First-principles data

hybrid DFT (HSE06) predicts that tetragonal PbHg4Se4Te (space group I-4m2, #119) (on the lattice of CdHg4Se4Te) has a calculated smallest direct gap of 0.619 eV. hybrid DFT (HSE06) predicts that hexagonal TiSiC2 (space group P6_3mc, #186) (-1.5% biaxial strain in the (10-10) plane) has a calculated smallest direct gap of 1.677 eV.